| crystal | symmetry | case | theory | remark | calculated band-gap energy [eV] | observed |
|---|---|---|---|---|---|---|
| antifluorite dimagnesium silicide | - | - | B3LYP | - | 1.27 | band gap 0.77 eV (antifluorite, 0 K) |
| corundum-type Nb2Mg4O9 | - | - | r2SCAN+D3 | - | 4.17 | - |
| Al2Mg3Si3O12 | Ia-3d | single point on the r2SCAN geometry | r2SCANh | - | 6.95 | band gap 8.7 eV (pyrope, 300 K, normal-incidence specular reflectance) |
| Be2BO4H | Pbca | - | HSE | - | 7.72 | - |
| Pb2O3 | P21/c | on the r2SCAN structure | G₀W₀@HSE06 | - | 2.52 | - |
| NaYbP2S6 | P-1 | on the r2SCAN structure | LAK | - | 0.00 | - |
| chalcopyrite CuGaSe2 | I-42d | on the r2SCAN structure | CAM-B3LYP | - | 3.81 | band gap 1.67 eV (chalcopyrite, direct) |
| beta-K2SO4-type thallous selenate | - | - | PBE0 | it relaxed far from the starting structure | 5.43 | - |